{"compound": "In-Ga-Zn oxide (amorphous, 1:3:6 metal atomic ratio)", "system": "Zn atom (neighbours O at 1.82, 1.91 and 1.94 Å; nearest metal Zn at 2.87 Å; 2.49 Å from the defect) at interstitial H (charge +1; as a hydroxyl; nearest metals Zn at 2.4 Å, Zn at 2.5 Å, Zn at 2.5 Å, Zn at 2.6 Å and Ga at 2.8 Å)", "method": "LAK ΔSCF on r2SCAN geometries", "remark": "not checked against measurements; a learned potential made the glass; without the cell's charged background, about 0.2 eV higher per unit of positive charge", "Zn 2p binding energy relative to the average for zinc in the defect-free film [eV]": 1.15}
{"compound": "gas-phase reaction Ti(vinyl)(OMe)3 → TiH(OMe)3 + C2H2", "method": "ωB97M-V//PBE0-D3(BJ)", "remark": "not checked against measurements", "single-step enthalpy barrier at 298 K [kJ/mol]": 201.3, "one-step free-energy barrier, ΔG‡, at T = 298 K and p = 1 bar [kJ/mol]": 204, "one-step free-energy barrier, ΔG‡, at T = 500 K and p = 1 bar [kJ/mol]": 204, "one-step free-energy barrier, ΔG‡, at T = 700 K and p = 1 bar [kJ/mol]": 202}
{"compound": "GaN in the P63mc structure containing 9.2×10²⁰ tin impurities per cubic centimeter on 2.08% of the gallium lattice positions", "system": "periodic array of neutral dopants, at the undoped r2SCAN lattice, no spin-orbit coupling", "method": "LAK on r2SCAN geometries", "remark": "the same calculation in HSE06 missed its lab check", "calculated ΔEg (undoped host, same electron density, jellium background) [eV]": -0.016, "blue shift of the absorption edge of the undoped host at the same electron concentration in jellium [eV]": 1.277, "optical mass of the pristine host at the same free-electron density with compensating jellium [mₑ]": 0.419, "bare plasma energy of the jellium-doped host at the same electron density [eV]": 1.74}
{"compound": "Ga2O3", "space_group": "C2/m, No. 12", "system": "β-gallia-type structure, axes b < c < a, β = 104°, in shear on (001) along [010], other stresses relaxed", "method": "r2SCAN", "strain energy at 14% shear strain [meV per atom]": 22.2}
{"compound": "gas-phase reaction Zn(OtBu)2 + H2S → Zn(OtBu)(SH) + tBuOH", "method": "CCSD(T)//PBE0-D3(BJ)", "remark": "not checked against measurements; the reactants first form a complex; the barrier from the reactants' complex may be much higher", "enthalpy of activation at 298 K (one step, relative to separated reactants) [kJ/mol]": -16.3}
{"compound": "gaseous RuHF", "system": "name: fluorohydridoruthenium", "method": "ωB97M-V//ωB97X-D3(BJ)", "remark": "a ground state's spin is unsure", "Ru(5s) character of the hole left by vertical ionisation [%]": 39, "H(1s) character of the hole left by vertical ionisation [%]": 28, "Ru(4d) character of the hole left by vertical ionisation [%]": 27, "residual weight of the vertically ionized orbital after projecting out the occupied free-atom shells [%]": 5, "r_rms of the orbital vacated on vertical ionisation [Å]": 1.5}
{"compound": "hydroxylated α-Al2O3(0001) with a bridging OH density of 15.3 nm⁻²", "system": "band of the O-H stretch of weakly hydrogen-bonded OH bonded to two Al (2 modes per cell) at the reacting site after the step O-H* + SiMe3(NMe2) → O-SiMe3* + HNMe2, 1.4 nm² cell", "method": "r2SCAN+rVV10", "remark": "such values missed their lab check in r2SCAN+rVV10; the product may have lower forms; rough for a hydrogen-bonded group", "anharmonic wavenumber estimated from a Morse potential [cm-1]": 3672}
{"compound": "a-In-Zn-O (cation ratio In:Zn = 1:5)", "system": "O atom (bonded to 1 In and 3 Zn at 2.00 to 2.16 Å), defect-free, quenched sample 1", "method": "r2SCAN", "remark": "such values missed their lab check; a learned potential made the glass", "¹⁷O QCC (C_Q) [MHz]": 1.98, "EFG asymmetry parameter η": 0.60}
{"compound": "SiBrCl* → SiBr* + Cl* on the Si-terminated (10-11) surface of hexagonal MoSi2", "method": "r2SCAN+rVV10//rev-vdW-DF2", "remark": "not checked against measurements", "reaction energy at infinite separation of the adsorbed species [eV]": -0.59}
{"compound": "reaction Co(EtCp)2* + O* → Co(cyclo[C(CHCH3)CHCHCHCH])(EtCp)* + OH* on Co(0001)", "method": "RPBE//rev-vdW-DF2", "remark": "this method puts whole depositions too far uphill", "reaction energy at infinite separation of the adsorbed species [eV]": 1.25}
{"compound": "Ti2AlC", "space_group": "P63/mmc", "system": "Al migration by the vacancy mechanism, self-diffusion", "method": "r2SCAN", "remark": "this method missed its lab check; diffusion in real samples may be far faster", "diffusion activation energy at the equilibrium vacancy concentration, bulk Al reference [eV]": 3.91}
{"compound": "monoclinic ZrO2", "system": "Bi-for-Zr substitution, charge -1, atom: Zr with 7 O at 2.00 to 2.27 Å, 4.0 Å from the defect", "method": "HSE06 ΔSCF on r2SCAN geometries", "remark": "such values missed their lab check, which had only other elements", "ΔEB(Zr 3d) relative to the perfect crystal [eV]": -0.30}
{"compound": "CuAu-I ordered In0.5Ga0.5As", "system": "As vacancy complexed with a Ga vacancy, an ordered alloy, in its lowest form at each charge", "method": "DD-r2SCAN", "remark": "not checked against measurements", "lowest principal value of the force dipole tensor at defect charge q = 0 (positive when it dilates the crystal) [eV]": -1.4, "median of the three elastic dipole tensor eigenvalues for the defect with charge 0 (positive when the crystal tends to expand) [eV]": -0.2, "P1 in the 0 charge state (elastic dipole principal values ordered P1 ≥ P2 ≥ P3, positive for dilatation of the crystal) [eV]": 4.3}
{"compound": "isolated W adatom on Cu(111)", "system": "unreacted with the surface", "method": "RPBE", "remark": "the same calculation in r2SCAN+rVV10 missed its lab check", "atomic binding energy to the surface, referenced to the atom in vacuum (positive if bound) [eV]": 2.62}
{"compound": "isolated slab with 8 metal-atom layers built from bulk ferroelectric Pca21 Hf0.5Zr0.5O2 in the (001) orientation", "system": "polar axis c, Hf and Zr in alternate planes, with 2 × (O replaced by 2 F) on each face per 26 Å² cell, faces named by its polarization as cut", "method": "LDA on r2SCAN+rVV10 geometries", "remark": "not checked against measurements; the film left that phase as it relaxed, and what it became depends on the search; rough, as the bare film leaves this phase", "reaction energy relative to the bare film per O replaced by 2 F, consuming HF and releasing H2O (negative if favorable) [eV]": -2.998}
{"compound": "SiOCH model surface of methylated a-SiO2 (2.8 Si-CH3/nm², 1.4 OH/nm²)", "system": "3-hexyne adsorbed, 1.45 nm² cell", "method": "transition-state theory on ωB97M-V//r2SCAN+rVV10", "remark": "not checked against measurements; one patch of a glass that a learned potential made; the slab may have a lower form", "Arrhenius activation energy Ea,des for desorption of the intact molecule, T = 250 °C [eV]": 0.68, "log10 k_des (k_des in s⁻¹) for desorption of the intact molecule at 150 °C": 8.5, "log10 k_des (k_des in s⁻¹) for desorption of the intact molecule at 250 °C": 10.0, "log10 k_des (k_des in s⁻¹) for desorption of the intact molecule at 350 °C": 11.1, "log10 k_des (k_des in s⁻¹) for desorption of the intact molecule at 450 °C": 11.8}